Within r2SCAN, an O atom (bonded to 1 In and 3 Zn; 2.98 Å from the defect) at an O vacancy holding one H (charge -1; as H on metal; the missing O was bonded to 1 In and 3 Zn; nearest metals Zn at 1.9 Å, Zn at 2.0 Å, Zn at 2.1 Å, In at 2.6 Å and Zn at 3.1 Å) in non-crystalline In-Zn oxide of metal composition In:Zn = 1:5 (remark: such values missed their lab check; a learned potential made the glass; metals trap two of the electrons, and in HSE06 such forms are almost never as stable as charge +1) is found to have a C_Q(¹⁷O) of -2.14 MHz and a η (EFG) of 0.55.

Within r2SCAN, Ga on Ti's site in amorphous TiN (mean over sites) (remark: a learned potential made the glass) is found to have a Bader effective charge of Ga, positive for electron loss of 1.31 e, a Bader volume of Ga of 10.7 Å³, an atomic magnetic moment of Ga of 0 Bohr magnetons and a first-neighbour distance of the Ga atom of 1.98 angstrom.

CHN(CH)CHCHN adsorbed on Co/Si-terminated CoSi2(110) was studied in optB88-vdW//rev-vdW-DF2 (remark: the same calculation in rev-vdW-DF2 missed its lab check), where its ΔE_form with CH4, NH3 and H2 gases as the energy reference equals 5.27 eV.

Within RPBE//r2SCAN+rVV10, the etch reaction YF3(s) + HBr(g) → YF2Br(g) + HF(g) of bulk YF3 crystal (Pnma) (remark: only r2SCAN+rVV10 has a lab check's verdict) is found to have a net reaction energy per atom removed of 2.62 eV.

The etch step (*NH)2(*O)Si(OH) + H2O(g) + H2O(g) → (*NH)(*O)Si(OH)2 + *NH2 + H2O(g) (H2O breaking the Si-N back bond, with a second H2O as the proton's relay) on a-Si2N2O with coverages of 1.7 nm⁻² for NH2, 3.4 nm⁻² for OH and 3.4 nm⁻² for NH (at the Si that starts bonded to O at 1.62, O at 1.66, N at 1.70 and N at 1.73 Å, whose 1.73 Å bond breaks, 1.18 nm² cell) was studied in rev-vdW-DF2//r2SCAN+rVV10 (remark: not checked against measurements; its edge-sharing tetrahedra may be unusually reactive; one patch of a glass that a learned potential made; one site of one small amorphous model; the surface is metastable, as it has a lower form), where its net energy change from isolated reactants to isolated products equals -0.75 eV, its final-state energy relative to the separated reactants (products still adsorbed) equals -1.36 eV and its desorption energy of the gas-phase product equals 0.61 eV.

Within r2SCAN, a V_Si–H complex near the interface of Si3N4 on Si(001) (3.8 Å into the Si from interface 1) (remark: one site in one model; the defect moves or rebonds away from this site; includes a wider rearrangement of the stack; the carrier is trapped on other atoms nearby; the passivant doesn't stay bonded at the defect; not checked against measurements) is found to have an E_bind (E_F at Si VBM, relative to interstitial H at 8.5 Å depth in Si, positive = bound) of 1.61 eV.

SiHI2 adsorbed on Ni-terminated δ-Ni2Si(100) (axes b < a < c) precovered with 5.7 Cl per nm² (1.05 nm² cell) was studied in rev-vdW-DF2 (remark: this method missed its lab check on clean surfaces), where its ΔE_form with HI, SiH4 and H2 gases as the energy reference equals -3.16 eV.

Vacancy-mediated silver diffusion in IrO2 (P4_2/mnm) (on Ir's site, paired with a vacancy of Ir) was studied in PBEsol on r2SCAN geometries (remark: not checked against measurements; a structure wasn't relaxed in its final electronic state), where its vacancy–solute binding energy, positive for attraction equals 0.09 eV.

Within DD-PBE0 on HSE06 geometries, W on Sn's site in rutile SnO2 (P42/mnm) (charge +1, spin 1/2, about D2h symmetry, nucleus: W with 6 O at 1.95 to 1.99 Å, part of the defect and with the most spin) (remark: sensitive to the k-mesh) is found to have a ∫(ρ↑ − ρ↓) dV over the atom's Voronoi cell of 0.754 electrons.

Within r2SCAN+rVV10, a Mn cluster of 3 atoms on the Si(111) surface, each top Si site bearing a single CH3 (lowest form found, unreacted with the surface) (remark: this method missed its lab check; may include a change of the surface itself; rests on an intact structure that is metastable against reacting with the surface) is found to have a binding energy per atom relative to free atoms (positive = bound) of 0.82 eV.

A substitutional beryllium impurity at the gallium site adjacent to a substitutional magnesium impurity at the gallium site in wurtzite GaN (P6_3mc) (net spin 1 μB at charge +1 and 0 μB at charge 0) was studied in r2SCAN (remark: one charge is never the lowest (negative U); the spin is unsure; one charge would lose its carrier to a band; from an extrapolated curve; such values missed their lab check), where its Franck–Condon relaxation energy in charge state +1 after a vertical transition from charge state 0 equals 1.06 eV and its Huang-Rhys parameter for charge state +1, from the relaxed geometry of charge state 0 equals 21.

Randomly placed Ir atoms on Mo sites in Mo (Im-3m) (12.0 per 100 lattice sites) was studied in r2SCAN on PBEsol geometries, where its N(E_F) equals 0.72 states/(eV atom).

Within r2SCAN, anatase TiO2 (I41/amd) with a 6.25% Ta fraction on the Ti sublattice (1.8×10²¹ cm⁻³) (periodic array of neutral dopants, at the undoped r2SCAN lattice, no spin-orbit coupling) (remark: not checked against measurements) is found to have a free electrons per dopant of 1.

Within RPBE//rev-vdW-DF2, the surface reaction CHCHCHCH_ads → CHCHCCH_ads + H_ads on HfN(100), Hf/N termination is found to have an activation barrier relative to the adsorbed reactant of 1.25 eV.

Within ωB97M-V/SMD//B3LYP-D4, the intermediate in the aqueous cleavage of the Hf-N bond of HfF3-NHHf(OH)3 (a cluster model of the oxidised surface of a nitride of Hf) by HF (3 further explicit waters, etchant at 1 mol/L, a path on which the metal first binds the new group; at this point: with the bond whole and a new group other than water on the metal) is found to have a Wiberg bond index of the Hf–N bond to the leaving group of 0.45, an IAO atomic charge at the Hf centre of 1.88 e, an IAO charge on the leaving N of -1.00 e and a Hf-O WBO (newly formed bond) of 0.37.

Within HISS, a substitutional vanadium impurity at the aluminum site in zinc-blende AlAs (net spin 2 μB at charge 0 and 3 μB at charge -1) (remark: from an extrapolated curve; such barriers missed their lab check, and real ones can be far lower) is found to have a classical e⁻ capture barrier (CCD curve crossing, q_initial = 0) of 0.30 eV and a height of the crossing point above the initial-state minimum in the configuration coordinate diagram, hole capture at q = -1 of 1.97 eV.